First-principles data

compound	symmetry	case	functional	remark	result
BiIn2Pd8	Cmmm	substitutional cadmium on the indium site, 1 of 6 replaced	BEEF-vdW	doubtful: it includes the strain energy of another functional's geometry	ΔE_sub 0.71 eV
VSn2PtSe8	P2/m	Cl substituting for Se (next to 1 Pt and 2 Sn), 1 in 16	MACE-MPA-0 (machine-learned potential)	doubtful: it includes the strain energy of another functional's geometry	ΔE_sub -0.71 eV
SnTiS4	Imma	(110) facet, t_film = 5.0 Å	WC	-	E_vac − E_VBM 6.05 eV
InCoTi2	C2/m	(100) facet, t_film = 6.2 Å	r2SCAN meta-GGA	-	calculated E_gap 0.00 eV